Simulation summary

CdZnSeTe (space group R3m), -3.6% biaxial strain in the (10-10) plane by PET-OMat-S (machine-learned potential) → energy relative to the unstrained structure 18.86 meV per atom, average in-plane stress (σ<sub>xx</sub> + σ<sub>yy</sub>)/2 (tensile > 0) -2.882 GPa